DFT results

[r2SCAN] Cu-for-W substitution in amorphous W36Si14N50, averaged over sites (remark: not checked against measurements; a learned potential made the glass; the glass settled further at some sites; only 2 sites gave a value; sites were chosen for an easy hop of the host's atom): barrier to hop into a neighbouring W vacancy = 0.34 eV
[r2SCAN] Hf-for-W substitution in amorphous W2N, averaged over sites (remark: not checked against measurements; a learned potential made the glass; some hops don't start from their lowest state; sites were chosen for an easy hop of the host's atom): barrier to hop into a neighbouring W vacancy = 0.78 eV
[PBEsol on r2SCAN geometries] Mg on W's site in amorphous W2C, mean over sites (remark: not checked against measurements; a learned potential made the glass; only 1 site gave a value; sites were chosen for an easy hop of the host's atom): barrier to hop into a neighbouring W vacancy = 0.37 eV, activation energy of the vacancy hop relative to W's own (barrier difference less binding) = 0.00 eV
[r2SCAN] La on W's site in amorphous WN, mean over sites (remark: not checked against measurements; a learned potential made the glass; only 1 site gave a value; sites were chosen for an easy hop of the host's atom): barrier to hop into a neighbouring W vacancy = 0.32 eV, activation energy of the vacancy hop relative to W's own (barrier difference less binding) = -0.66 eV
[RPBE on r2SCAN geometries] Al-for-W substitution in amorphous W36Si14N50, averaged over sites (remark: not checked against measurements; a learned potential made the glass; the glass settled further at some sites; sites were chosen for an easy hop of the host's atom): barrier to hop into a neighbouring W vacancy = 0.83 eV
[RPBE on r2SCAN geometries] Au-for-W substitution in amorphous W2C, averaged over sites (remark: not checked against measurements; a learned potential made the glass; some hops end in hardly any well; only 2 sites gave a value; sites were chosen for an easy hop of the host's atom): barrier to hop into a neighbouring W vacancy = 0.55 eV
[r2SCAN] Ti-for-W substitution in amorphous W2N, averaged over sites (remark: not checked against measurements; a learned potential made the glass; some hops don't start from their lowest state; sites were chosen for an easy hop of the host's atom): barrier to hop into a neighbouring W vacancy = 0.81 eV
[PBEsol on r2SCAN geometries] Ag-for-W substitution in amorphous W2N, averaged over sites (remark: not checked against measurements; a learned potential made the glass; some hops end in hardly any well; only 2 sites gave a value; sites were chosen for an easy hop of the host's atom): barrier to hop into a neighbouring W vacancy = 0.57 eV, activation energy of the vacancy hop relative to W's own (barrier difference less binding) = -0.75 eV